First-principles data

Cu [Fm-3m], decohesion at a (111) layer of rhodium atoms substituting for copper, 4.52 Rh per nm² or 1 per 4 primitive cells of the plane, neutral cell, cut between atomic planes 2.06 Å apart; RPBE on rescaled r2SCAN geometries (remark: not checked against measurements); change in unrelaxed cleavage energy per Rh atom with respect to the pristine crystal 0.23 eV; critical stress σc for rigid cleavage, estimated at the r²SCAN peak-stress opening 19.2 GPa; peak traction change Δσ_max/σ_max,0 relative to the pure crystal (estimated at the r²SCAN peak opening) 10.7 %
Al [Fm-3m], cleavage through a sheet of Rh on Al sites in the (111) plane, 3.63 Rh per nm² or 1 per 4 primitive cells of the plane, neutral cell, cut between atomic planes 2.30 Å apart; PBEsol on rescaled r2SCAN geometries (remark: not checked against measurements); change in unrelaxed cleavage energy per Rh atom with respect to the pristine crystal 0.49 eV; critical stress σc for rigid cleavage, estimated at the r²SCAN peak-stress opening 14.7 GPa; peak traction change Δσ_max/σ_max,0 relative to the pure crystal (estimated at the r²SCAN peak opening) 20.7 %